Calculated properties

Formula, Space group, System, Theory, Result
SnHf4Se9Te, Cm, -, HSE06+D3, a-axis length 23.38 Å; lattice parameter b 3.775 Å; lattice parameter c 9.229 Å; density ρ 6.981 g/cm^3; nearest-neighbor distance averaged over all atoms 2.665 Å; angle β between the conventional lattice vectors a and c 102.5 °
In5Al, Cmmm, -, DFT-r2SCAN, a-axis length 5.096 Å; lattice parameter b 13.30 Å; lattice parameter c 4.388 Å
Li2CaPbCl6, R3, "Cd substituting for Li (site 2 of 2), 1 in 8", DFT-r2SCAN, "a-axis length 6.888 Å; lattice parameter c 18.11 Å; ⟨d_NN⟩ (dopant site, 6-fold coordination) 2.838 Å; per-atom volume change ΔV/V_0 2.783 %"
Pd3Rh2, R-3m, -, DFT-r2SCAN, a-axis length 2.736 Å; lattice parameter c 33.36 Å; density ρ 12.09 g/cm^3; nearest-neighbor distance averaged over all atoms 2.689 Å; shortest interatomic distance 2.624 Å
Zn2BeTe3, P3m1, -, DFT-HSE06, a-axis length 7.317 Å; lattice parameter b 4.225 Å; lattice parameter c 10.39 Å; density ρ 5.404 g/cm^3; nearest-neighbor distance averaged over all atoms 2.547 Å; mean separation ⟨d⟩ between tellurium and its 4 closest neighbors 2.592 Å
CsGaSe2, C2, "As substituting for Se (6-fold site), 1 in 16", DFT-PBEsol, "a-axis length 12.79 Å; lattice parameter b 7.555 Å; lattice parameter c 6.272 Å; ⟨d_NN⟩ (dopant site, 2-fold coordination) 2.451 Å; per-atom volume change ΔV/V_0 -0.226 %"
Sn3TiS4Te4, C2, "vanadium replacing Sn (next to 2 S and 4 Te), sublattice concentration 1/6", DFT-r2SCAN, "a-axis length 13.15 Å; lattice parameter b 7.881 Å; lattice parameter c 7.332 Å; ⟨d_NN⟩ (dopant site, 6-fold coordination) 2.603 Å; per-atom volume change ΔV/V_0 -1.625 %"
ScPS4, -, "Pb replacing Sc in a sheet, sublattice concentration 1/6", DFT-HSE06, "a-axis length 6.300 Å; lattice parameter b 6.577 Å; geometric thickness (center to center of the outermost atoms) 5.087 Å; ⟨d_NN⟩ (dopant site, 7-fold coordination) 2.878 Å; relative change in area per atom 1.775 %"